How well do first-principles methods describe In3Se4 (R-3m)?

### Lattice constant a
| source | value | notes |
|---|---|---|
| r2SCAN+D3(BJ) | 3.995 Å | calculated |
| rVV10 | 4.09 Å | calculated |
| r2SCAN+rVV10 | 4.003 Å | calculated |
| measured | 3.964 Å | layered rhombohedral |

### Lattice constant c
| source | value | notes |
|---|---|---|
| rVV10 | 38.16 Å | calculated |
| r2SCAN+D3(BJ) | 38.28 Å | calculated |
| r2SCAN+rVV10 | 38.11 Å | calculated |
| measured | 39.59 Å | layered rhombohedral |